Calculated properties

orthorhombic V4Si2C (space group Pbam, No. 55); DFT-r2SCAN; ΔEf: -0.58 eV atom⁻¹
Li11Ti24N36 (space group Pmmm); DFT-r2SCAN; shear modulus of elasticity: 148 GPa; Young's modulus of elasticity: 362 GPa
orthorhombic IrNiLa(101) surface (space group Imma, No. 74), non-spin-polarized; DFT-r2SCAN; surface formation energy: 1.42 J m⁻²
tetragonal Be4Mg3SrSi8P16 (space group P-4, No. 81); LAK; crystal density: 2.43 g/cm³; energy above the lowest-energy combination of other phases: 142 meV/atom
NaBiS2 (space group R-3m); HSE06 with spin-orbit coupling; minimum direct gap minus fundamental gap from HSE06 with spin-orbit coupling: 0.09 eV; HSE06 band gap reduction due to spin-orbit coupling: 0.64 eV
LiPd3O4 (space group Pmmm); DFT-r2SCAN; ΔEf: -0.91 eV atom⁻¹
tetragonal AlMnTi (space group P4122, No. 91); DFT-r2SCAN; maximum magnetic moment on an individual atom: 3.07 μB; saturation magnetization: 0.11 T; magnitude of the spin polarization at the Fermi level: 11 %
tetragonal Al2Ru2YB (space group P4/mmm, No. 123); DFT-r2SCAN; ΔEf: -0.69 eV atom⁻¹